Calculated properties

Co₆Ge₂MgSi₄ [P3m1] by r²SCAN => energy of formation -0.26 eV per atom
Pb₃SSe₄Sn₂ [R3m] by MACE-MPA-0 (machine-learned potential) => energy of formation -0.51 eV per atom
ordered Sn₀.₅Ge₀.₅ [F-43m] by PBEsol => energy of formation 0.03 eV per atom
ordered Sc₀.₅In₀.₅N [P4/mmm] by PET-MAD-S 1.6 (machine-learned potential) => energy of formation -1.05 eV per atom
S₃Sb₂Y₄ [P-6m2] by PBE => energy of formation -1.56 eV per atom
AlB3P4 [P-43m] by PBEsol => energy of formation -0.21 eV per atom
VSnS2Se2 [Pm], sheet, 1 layer by LDA (remark: doubtful: it includes the strain energy of another functional's geometry) => energy of formation -0.53 eV per atom
ordered Zr₀.₅Ti₀.₅Si [Pmc2₁] by PET-OMat-S (machine-learned potential) => energy of formation -0.82 eV per atom